crystal & symmetry & case & functional & remark & result \\
\hline
Sc$_{2}$PdIn$_{8}$ & P4/mmm & - & DFT-r2SCAN & - & cell volume per atom 22.4 A^3/atom \\
TaCoSi & Pnma & - & DFT-r2SCAN & - & formation energy from the elements -0.68 eV per atom \\
BaV3O8 & P21/m & (11-2) surface & DFT-r2SCAN & perhaps lowered by a distortion & surface energy 0.64 J m⁻² \\
AgCrSnSe$_{2}$S$_{2}$ & Imm2 & - & DFT-r2SCAN & - & incompressibility 70 GPa \\